Simulation summary

[r2SCAN with a full core hole] low-density a-InGaZnO₄ model with ρ = 5.53 g·cm⁻³, O atom (neighbours Ga at 1.82 Å (which has 4 O), Zn at 1.99 Å (4 O), In at 2.09 Å (5 O)), undefected host, quenched structure no. 3, broadening width 1 eV, energies corrected to reproduce the experimental peak in ZnO (remark: not checked against measurements; a learned potential made the glass): O K-edge absorption cross section at the 1st of 2 peaks = 1.12 Mb, O K-edge absorption cross section at the 2nd of 2 peaks = 0.43 Mb